hybrid DFT (HSE06) predicts that BiAlPAs (P-4m2) has a calculated VBM–CBM gap of 0.00 eV.
DFT-PBEsol predicts that Zn6TiO8 (zinc titanium oxide) (Fm-3m) has a heat of formation of -1.69 eV per atom.
TASK gives Ga4Te3Se (P3m1) a calculated minimum direct band gap of 1.349 eV.
DFT (r2SCAN) gives LaTi2PdAu intermetallic (I4mm) (at the lattice parameters of LaTi2PdRh) a lowest q = 0 optical phonon frequency ν_opt (minus sign if imaginary) of 98.08 cm-1.
DFT-PBEsol gives In4AlAsSb4 (R3m) (remark: without LO-TO splitting) a highest Γ-point phonon frequency of 308 cm-1.
MACE-MPA-0 (machine-learned potential) predicts that iridium monoboride (IrB) (Pnma) has a ΔE (vs. P4/nmm phase) of -16.12 meV/atom.
PBEsol+D3(BJ) predicts that zinc-blende BP (F-43m) (+3% shear strain between [110] and [001]) has a lowest q = 0 optical phonon frequency ν_opt (minus sign if imaginary) of 813.5 cm-1.
PET-MAD-S 1.6 (machine-learned potential) predicts that ZrRhAl2 (P4/mmm) has a G_H of 41.76 GPa, a VRH Young's modulus of 114.3 GPa, an elastic constant C11 of 174.8 GPa, an elastic constant C12 of 157.4 GPa, an elastic constant C13 of 105.2 GPa and an elastic constant C33 of 218.6 GPa.
DFT-PBEsol gives CaPtGa6 intermetallic (P4/mmm) (remark: doubtful) a unit cell dimension c of 8.201 Å.
r2SCAN+D3(BJ)-ATM predicts that InAl3PAs3 (Pmm2) has a volume per atom of 23.3 Å³/atom.
AM05 predicts that GaNbO4 (C2/m) has a calculated VBM–CBM gap of 3.59 eV.
r2SCAN+rVV10 gives MgCd4O5 (magnesium cadmium oxide) (I4/m) (remark: doubtful: it includes the strain energy of another functional's geometry) a heat of formation of -1.61 eV per atom.
DFT-PBEsol gives potassium tungstate (K2WO4) (Fd-3m) a static dielectric constant ε_0 of 6.1.
HISS gives La4SnSe3 (I4/mmm) (+1.6% uniaxial strain along [100], other dimensions held) a DOS within ~0.2 eV of E_F of 0.335 states/eV per atom, a total energy per atom referenced to zero strain of 3.622 meV/atom and a σ (uniaxial, tension positive) of 2.338 GPa.
DFT (r2SCAN) predicts that MnGa4 (Im-3m) (-1% biaxial strain in the (001) plane) has a net magnetization of 0.00 μB/atom.
DFT (LDA) gives Pt2Se2ClF3 (P1) a heat of formation of -1.00 eV per atom.
hybrid DFT (HSE06) predicts that Hf6O (P-31m) has a DOS within ~0.2 eV of E_F of 0.372 states/eV per atom.
optB86b-vdW predicts that AgCu (P4/nmm) has a DOS within ~0.2 eV of E_F of 0.280 states/eV per atom and a mean carrier speed at the Fermi energy of 10.95 10⁵ m/s.
DFT (r2SCAN) gives Sc2Se2Te (Immm) (biaxial ε_∥ = +0.5%, (100) plane) a lattice constant a of 3.975 Å, a length of lattice vector b of 5.403 Å, a unit cell dimension c of 12.73 Å, a ρ of 4.561 g/cm3, a ⟨d_NN⟩ of 2.741 Å and a minimum first-shell distance around Se of 2.697 Å.
DFT-PBEsol gives SrTiN2 (I-42d) a highest Γ-point phonon frequency of the simulation cell of 818.4 cm-1.
DFT (r2SCAN) gives BiGaO2S (P4mm) a directionally averaged hole effective mass (harmonic mean) of 0.731 m₀.
DFT (r2SCAN) predicts that Mg4Au4GaSn3 intermetallic (P-43m) (at the lattice parameters of Mg4Au4Al3Ga) (remark: without LO-TO splitting) has a highest Γ-point phonon frequency of 281 cm-1.
SevenNet-0 (machine-learned potential) gives Sr2CaRuSe6 (strontium calcium ruthenium selenide) (I4/m) a bulk modulus K of 50 GPa.
DFT (r2SCAN) predicts that MnNi3Ga2 (P-3m1) (+0.75% biaxial strain in the (0001) plane) has a volume per atom of 12.1 Å³/atom.
DFT (r2SCAN) gives CsKGe2F6 (Pm) a calculated VBM–CBM gap of 4.03 eV.
v2-sregTM predicts that CsCuAlF6 (cesium copper aluminum fluoride) (C2) has a calculated VBM–CBM gap of 0.93 eV.
HSE06+BSE gives barium peroxide (BaO2) (C2/m) (at the lattice parameters of SrO2) a n(589 nm) with excitonic effects of 1.957. When unstrained BaO2 (I4/mmm) is measured, the refractive index is 1.775 (at 589 nm, middle principal value).
DFT-PBEsol gives Ta3Cr intermetallic (P4/mmm) (biaxial ε_∥ = +2%, (100) plane) a DOS within ~0.2 eV of E_F of 1.177 states/eV per atom, a mean carrier speed at the Fermi energy of 4.416 10⁵ m/s, a total energy per atom referenced to zero strain of 8.779 meV/atom and a mean in-plane normal stress in the tension-positive convention of 4.551 GPa.
DFT-PBEsol gives HfV3Si2C2 (P3m1) a heat of formation of -0.64 eV per atom.
HSE12s gives MoPtNi2 intermetallic (Pmm2) a DOS within ~0.2 eV of E_F of 0.435 states/eV per atom and a mean carrier speed at the Fermi energy of 5.595 10⁵ m/s.
hybrid DFT (HSE06) predicts that Ag2ZrP2 (P-3m1) has an elastic constant C44 of 66.30 GPa, a ν_H of 0.283, a speed of sound (longitudinal, polycrystalline) of 5.178 km/s, a transverse sound velocity v_t of the polycrystalline aggregate of 2.849 km/s and a Debye temperature from elastic constants of 357.8 K.
B3PW91 predicts that yttrium(III) selenide (Y2Se3) (R-3c) has a calculated VBM–CBM gap of 3.27 eV.